Simulation summary

r2SCAN with HSE06 band edges gives the Au2Ga–ZnO(000-1) interface (remark: this method failed its lab check) a Schottky barrier height for electrons of -0.10 eV and a Schottky barrier height for holes of 2.59 eV.
r2SCAN+rVV10 with HSE06 band edges predicts that Ta(110) [Im-3m] on SnSe2(0001) [P-3m1] (remark: this method failed a lab check: a barrier's change between two metals on one substrate) has a Schottky barrier height for electrons of 0.30 eV and a Schottky barrier height for holes of 0.97 eV.
r2SCAN+rVV10 with HSE06 band edges predicts that the Sb(0001)–SrHfO3(001) interface has a Schottky barrier height for electrons of 2.19 eV.
r2SCAN with HSE06 band edges gives the RuAl–Si(110) interface (remark: this method failed its lab check) a Schottky barrier height for electrons of 0.72 eV and a Schottky barrier height for holes of 0.40 eV.
r2SCAN with HSE06 band edges predicts that YAs on CdZnTe2(001) (remark: this method failed a lab check: a barrier's change between two contacts on one III–V crystal; this method failed a lab check: a barrier's change between two nitrides or other such compounds on Si or Ge) has a Schottky barrier height for electrons of 1.18 eV and a Schottky barrier height for holes of 0.30 eV.
r2SCAN+rVV10 with HSE06 band edges gives I41md NbAs(103) on R-3m KErS2(10-14) (remark: this method failed a lab check: a barrier's change between two metals on one substrate; 4f levels left out) a Schottky barrier height for electrons of 1.39 eV and a Schottky barrier height for holes of 1.81 eV.
r2SCAN with HSE06 band edges gives the Lu3Si5–4H-SiC(000-1) interface (remark: this method failed its lab check) a Schottky barrier height for electrons of 1.88 eV and a Schottky barrier height for holes of 1.25 eV.
r2SCAN+rVV10 with HSE06 band edges predicts that ErSb(100) [Fm-3m] on NdPdBi(100) [F-43m] (remark: this method failed a lab check: a barrier's change between two metals on one substrate; 4f levels left out) has a Schottky barrier height for electrons of 0.40 eV and a Schottky barrier height for holes of -0.18 eV.